First-principles data

Sr8Bi4OF2 in I4/mmm | r²SCAN+rVV10 | G-modulus: 28 GPa | modulus of elasticity: 70 GPa
tetragonal BaLa₂ZnS₅ in I4/mcm | DFT (r2SCAN) | G-modulus: 35 GPa | modulus of elasticity: 88 GPa
cubic Na₄Al₄Si₁₉ in I-43m | DFT (r2SCAN) | G-modulus: 40 GPa | modulus of elasticity: 103 GPa
hexagonal Pr₂₃Os₇Tl₄ in P6₃mc | DFT-PBEsol | G-modulus: 22 GPa | modulus of elasticity: 60 GPa
cubic Fe₃Co₉Si₄ in Pm-3m | DFT (r2SCAN) | G-modulus: 119 GPa | modulus of elasticity: 306 GPa
Mn3Fe3Si2 in R3m | DFT (r2SCAN) | G-modulus: 44 GPa | modulus of elasticity: 120 GPa
rhombohedral lithium vanadium disulfide (LiVS₂) in R3m | DFT (r2SCAN) | G-modulus: 54 GPa | modulus of elasticity: 126 GPa
orthorhombic barium thorium oxide (BaThO₃) in Pnma | DFT (r2SCAN) | G-modulus: 52 GPa | modulus of elasticity: 136 GPa
CoAl3O6 in R3 | r²SCAN+U | G-modulus: 165 GPa | modulus of elasticity: 408 GPa
rhombohedral BaSn₂P₂ in R-3m, nonmagnetic calculation | DFT (r2SCAN) | G-modulus: 32.7 GPa | modulus of elasticity: 78.8 GPa
cubic LiSc₃O in Pm-3m | DFT (r2SCAN) | G-modulus: 33 GPa | modulus of elasticity: 87 GPa
rhombohedral BaSn₂Sb₂ in R-3m | r²SCAN+rVV10 | G-modulus: 27 GPa | modulus of elasticity: 66 GPa
orthorhombic Ca₂GaAlO₅ in Ima2 | DFT (r2SCAN) | G-modulus: 77 GPa | modulus of elasticity: 198 GPa
Y6Al2C in Fm-3m | DFT (r2SCAN) | G-modulus: 45 GPa | modulus of elasticity: 109 GPa
Cd2GeAs4 in Pnma | r²SCAN+rVV10 | G-modulus: 22 GPa | modulus of elasticity: 59 GPa
Y2Au6Cd in I4/mmm | DFT-PBEsol | G-modulus: 31 GPa | modulus of elasticity: 85 GPa